[r2SCAN+rVV10] (100)-oriented LiF surface, ligand transfer F* + HCOOH → HCOO* + HF, which hands HCOO to a top Li atom (originally bonded to 5 F), surface unit cell of 1.18 nm²: ΔZPE of adsorption before reaction = 0.01 eV
[DFT-r2SCAN] amorphous indium-zinc oxide (1:2 In:Zn), H atom (neighbours Zn at 1.71 Å (which has 3 O), In at 2.04 Å (4 O), In at 2.13 Å (5 O); nearest O at 2.66 and 2.67 Å) at an O vacancy holding one H (charge -1; as H on metal; the missing O was bonded to 3 In and 2 Zn; nearest metals In at 1.8 Å, Zn at 2.1 Å, In at 2.3 Å, In at 2.8 Å and Zn at 2.9 Å) (remark: such values missed their lab check, which had only other elements; a learned potential made the glass; it may ionize in a larger cell; metals trap two of the electrons, and in HSE06 such forms are almost never as stable as charge +1; the sign means little, as η is near 1): ²H C_Q = 0.041 MHz, quadrupolar asymmetry = 0.91
[DFT (LDA)] rutile TiO2 with 2 La for Ti and 1 O vacancy in 8 formula units, lowest arrangement found, (101) film clamped to the lattice of SnO2, space group P1 (remark: not checked against measurements; the rutile cell is probably only metastable; the rutile cell is partly reconstructed; for one orientation of the dopants; the film keeps a shear from its dopants' order): in-plane film strain due to the basal lattice mismatch (positive if tensile) = -4.77 %, strain applied to the film plane via the c lattice parameter (tension positive) = 5.28 %
[LAK on r2SCAN geometries] amorphous oxide with a metal composition of In:Ga:Zn = 2:3:1, O atom (bonded to 2 In, 1 Ga and 1 Zn; to 2 In and 1 Zn without the defect; 3.14 Å from the defect) at an O vacancy (charge +2; the missing O was bonded to 3 In; nearest metals In at 2.2 Å, In at 2.4 Å, In at 2.7 Å, Ga at 2.8 Å and Zn at 3.3 Å) (remark: such values missed their lab check; a learned potential made the glass; the sign means little, as η is near 1): ¹⁷O quadrupolar coupling constant C_Q = 2.74 MHz
[r2SCAN + Kubo-Greenwood on PBEsol geometries] AlIr in Pm-3m, no. 221, Cl randomly substituted for Ir, Ir-site fraction 12%, overall site fraction 6.1/100, no phonons, direction-averaged (remark: spin-orbit coupling, which is left out, would probably raise it; many defects may have changed form on relaxing; not fully relaxed): residual resistivity ρ_0 = 139 μΩ cm, specific residual resistivity of the defects ρ_0/c = 23 μΩ cm per % of sites
[PBEsol ΔSCF on HSE06 geometries] Al2O3 on GaN(0001), N atom (bonded to 4 Ga at 1.89 to 1.96 Å; 3.4 Å from the defect's centre; 1.6 Å into the GaN from the interface at the Ga face (0001) of GaN) at an N vacancy with added F (charge 0; 0.4 Å into the GaN from the interface at the Ga face (0001) of GaN) in a stack (remark: atoms' shifts narrowly missed their lab check; one small model of the interface; the glass has partly ordered): N 1s core-level shift relative to the mean binding energy inside defect-free GaN = 0.19 eV, initial-state N 1s CLS vs. the mean line of the defect-free GaN interior = 0.09 eV, core-hole screening term in the nitrogen 1s photoemission shift from the mean line inside the GaN before the defect is introduced = 0.10 eV
[DFT-HSE06] rutile TiO2 in P42/mnm, Tc on Ti's site, charge 0, spin 3/2, about D2h symmetry, nucleus: Ti with 6 O at 1.93 to 2.00 Å, 3.57 Å from the atom with the most spin, mean of 4 alike: spin-up minus spin-down electron count in the atom's Voronoi cell = 0.013 electrons, local p-channel spin population (PAW-sphere projection) = 0.001 electrons, N_d↑ − N_d↓ in the atom's PAW sphere = 0.013 electrons
[r2SCAN molecular dynamics] (0001) surface of α-quartz SiO2 with 9.7 geminal silanols per nm², after 6.3 OH/nm² have been substituted by Cl, one impact of a neutral 25 eV Ar atom, perpendicular incidence, path 1.52 Å from Cl lying 0.7 Å above the top and 1.33 Å from O lying 2.2 Å below the top, slab temperature 0 K, at the time of largest force on the projectile (remark: one trajectory, not a mean): force F exerted on the projectile = 17.0 eV/Å, projectile–nearest O distance = 1.80 Å, signed depth of the projectile from the uppermost host atom (positive downward) = 0.74 Å, kinetic energy carried by the projectile = 6.15 eV
[rev-vdW-DF2] reaction H2* → 2 H* on Ni-terminated δ-Ni2Si(100) (axes b < a < c) precovered with 11.5 H per nm², 1.05 nm² surface supercell: H–H distance at the transition state (breaking bond) = 1.81 Å, magnitude of the imaginary vibrational wavenumber at the saddle point, slab kept rigid = 280 cm^-1, Bader charge on the adsorbate in the transition state (net) = -0.17 e, ΔZPE‡ (forward) = -0.10 eV
[HSE06 + one-dimensional multiphonon theory] sinoite (disilicon dinitride oxide), Ni_Si center, overall spin moment 5 μB when the defect charge is +1, 4 μB when it is 0 (remark: the spin is unsure; near or past the s-wave limit, so it only shows fast capture; such values missed their lab check badly, and real capture can be far faster): hole trapping cross-section at room temperature, direct multiphonon mechanism, trap charge 0 before capture = 1.3e-14 cm², hole trapping cross-section at 150 K, direct multiphonon mechanism, trap charge 0 before capture = 1.9e-14 cm², hole trapping cross-section at 450 K, direct multiphonon mechanism, trap charge 0 before capture = 1e-14 cm², direct multiphonon rate coefficient for hole capture at room temperature into the defect with initial charge q = 0 = 9.9e-08 cm³/s, activation energy of the hole capture cross section near 300 K for charge state 0 = -0.02 eV
[DFT-r2SCAN] amorphous oxide with a metal composition of In:Ga:Zn = 3:1:1, Zn atom (bonded to 3 O; to 4 O without the defect; 1.99 Å from the defect) at an O vacancy with one H 3.9 Å away (charge -1; as H on metal; the missing O was bonded to 2 In and 1 Zn; the metals nearest to the vacant site are Ga at 1.1 Å, Zn at 1.8 Å, Zn at 2.0 Å, In at 3.3 Å and Zn at 3.4 Å) (remark: such values missed their lab check; a learned potential made the glass; it may ionize in a larger cell; metals trap two of the electrons, and in HSE06 such forms are almost never as stable as charge +1): electric quadrupole interaction constant C_Q(⁶⁷Zn) = 36.2 MHz, quadrupolar asymmetry = 0.77
[LC-ωPBE] gallium dangling bond back-bonded to three nitrogen atoms near the interface of SiO2 on polar Al0.25Ga0.75N faces, 0.6 Å into the Al0.25Ga0.75N from interface 1, the metal face, (0001), of Al0.25Ga0.75N against SiO2, total charge 0, reaction: among the atoms of Ga• + NH3, a step that breaks N-H and forms Ga-H (remark: one path at one site in one model; not checked against measurements): energy of reaction (final minus initial state) = 1.38 eV
[r2SCAN+rVV10] bare Ru(0001) surface, band of the antisymmetric stretch of H bonded to Ru and Si (mixed with the symmetric stretch of H bonded to Ru and Si; 2 modes per cell) at the reacting site after the step SiH3(NiPr2) → SiH3* + NiPr2*, 1.0 nm² supercell (remark: such values missed their lab check in r2SCAN+rVV10; the product may have lower forms): harmonic vibrational frequency (intensity-weighted average) = 923 cm^-1, vibrational wavenumber in the harmonic approximation with hydrogen exchanged for deuterium = 662 cm^-1
[r2SCAN+rVV10] zinc blende Zn0.67Mg0.33O with Al on 4.17% of the cation sites and compensating vacancies on 2.08% of the cation sites, stress-free, one quasi-random Zn29Mg16Al2O48 cell: average effective coordination number of Mg = 4.0, mean bond length of magnesium atoms = 1.958 Å, average effective coordination number of Zn = 3.9, mean bond length of zinc atoms = 1.968 Å, average effective coordination number of Al = 4.0, mean bond length of aluminum atoms = 1.782 Å
[B3LYP-D4/C-PCM with no outer waters] aqueous-phase [As(C3H3O4)2(OH)4]−, octahedral, singlet, ligand bound by 2 carboxyl O, protonated at carboxyl O ×2; ligand, in any protonation state: malonate: d(O–H) of the most positively charged hydrogen = 0.978 Å, zero-point energy (ZPE) = 500.6 kJ/mol, number of atoms coordinated to As = 6
[CCSD(T)//ωB97X-D3(BJ)] the gas-phase dissociative electron attachment e⁻ + Si(OMe)2(OEt) → Si(OMe)(OEt) + OCH3⁻ (remark: not checked against measurements): thermochemical threshold at 0 K = 1.31 eV
[B3LYP-D4/C-PCM] second transition state in the aqueous oxidation of the Si-Sb bond of Si(OH)3-SbH2 (a cluster model of antimony-doped silicon) by HO2⁻, 3 further explicit waters, etchant at 1 mol/L, multistep oxidation; at this point: Sb-O forms, Si-Sb breaks, O-O breaks and H transfer: distance between the central Si and the leaving Sb = 2.922 Å, absolute value of the imaginary frequency = 209 cm^-1
[DFT-HSE06] cubic indium oxide, N_O-Zn_In complex, charge -1, spin 1/2, on the In site with 6 O at a mean 2.19 Å, about C1 symmetry, nucleus: O with 1 Zn at 2.07 Å and 3 In at 2.18 to 2.24 Å, 2.92 Å from the atom with the most spin: local p-channel spin population (PAW-sphere projection) = 0.022 electrons
[HSE06-D3(BJ)//r2SCAN+rVV10] α-AlF3 (11-20), ligand transfer F* + B(CH3)3 → CH3* + BF(CH3)2, which hands CH3 to a top Al atom (originally bonded to 5 F), surface unit cell of 1.39 nm² (remark: not checked against measurements): adsorption energy of the unreacted molecule (negative = exothermic) = -0.59 eV, reaction energy from the separated reactants to the separated products = 0.17 eV, reaction energy before product desorption, relative to the separated reactants = -0.42 eV, E_des(product) = 0.59 eV
[RPBE] single Ta atom adsorbed on clean NiAl(110), adsorption only, no surface reaction (remark: the same calculation in r2SCAN+rVV10 missed its lab check): −E_ads, relative to the free atom (positive for stable adsorption) = 4.54 eV
[DFT-r2SCAN] SiC in P63mc, cleavage on the (10-10) plane, 6H polytype, a cut that shares one atomic plane's atoms between the two sides, with Si and C outermost on both sides (remark: this cut was chosen for its relaxed work, and a flat one may break fewer bonds): max. atomic magnetic moment (rigid opening displacement δ = 1.4 Å) = 0.27 μB, max. atomic magnetic moment (rigid opening displacement δ = 1.9 Å) = 0.40 μB, max. atomic magnetic moment (rigid opening displacement δ = 2.6 Å) = 0.43 μB, max. atomic magnetic moment (rigid opening displacement δ = 3.6 Å) = 0.44 μB
[DFT-r2SCAN] near-interface Si dangling bond with three C back-bonds at nitrided SiO2 on polar-face 4H-SiC, 0.7 Å into the 4H-SiC from interface 1, the Si face, (0001), of 4H-SiC against nitrided SiO2, total charge 0, reaction: Si• + H2S → Si-SH + H (remark: one path at one site in one model; the bonds that change differ from those named; a doubtful saddle; no saddle lies above both ends; not checked against measurements): E_a,fwd = 0.19 eV
[HSE06 ΔSCF on r2SCAN+rVV10 geometries] amorphous Ta2O5 with a surface OH density of 4.7 nm⁻², O atom (in C9H21O3Ti; bonded to C and Ti; accepting an H bond from O; one of 3 alike) of the adsorbed product of the step O-H* + Ti(OiPr)4 → O-Ti(OiPr)3* + iPrOH, coverage 0.79 × 10¹⁴ cm⁻² (remark: its lab check passed, but had no case like this; one small patch, and a learned potential made the glass; the surface is metastable, as it has a lower form; the product may have lower forms): O 1s BE (vs. E_vac of the adsorbate-free surface, one-point calibration to experiment) = 535.74 eV, O 1s relative binding energy (substrate line set to zero) = 0.43 eV
[optB88-vdW on rev-vdW-DF2 geometries] bare WC(0001), ending in W, ordered monolayer of the phosphonic acid C4H11O3P (R-PO(OH)2 → RPO3H* + ½ H2, R = butyl), 3.9 molecules/nm², 2 per cell (remark: not checked against measurements; noisy by about 0.05 eV): work function of the surface without the monolayer = 5.10 eV